Computed values

compound; system; functional; remark; result
AbbA CbA-stacked PtSSe/GaS heterobilayer with PtSSe on top (Se-Pt-S from the bottom); stacking notation starts at the bottom, capitals mark anions, common in-plane lattice imposed on the layers; rev-vdW-DF2; "not checked against measurements; sensitive to the choice of valence shells"; "total energy relative to the AbbA BaC-stacked bilayer 0.41 meV per unit cell; interlayer spacing d (between the facing atomic planes) 3.091 angstrom"
AbbA CbA-stacked HfSSe/GaSe heterobilayer with HfSSe on top (Se-Hf-S from the bottom); stacking notation starts at the bottom, capitals mark anions, common in-plane lattice imposed on the layers; r2SCAN+rVV10; not checked against measurements; "total energy relative to the AbbA BaC-stacked bilayer -9.51 meV per unit cell; interlayer spacing d (between the facing atomic planes) 3.196 angstrom; change in electrostatic potential from the bottom vacuum to the top vacuum 13.0 mV; frequency of the shearing vibration between rigid layers 14.3 cm⁻¹; layer-breathing mode (LBM) frequency for rigid layers 26.1 cm⁻¹; net number of electrons transferred per unit area from the lower layer to the upper layer 1.12 ×10¹² cm⁻²"